Computed values

r2SCAN predicts that Hf₂S (P3̄m1) has an average volume per atom of 19.3 Å3/atom.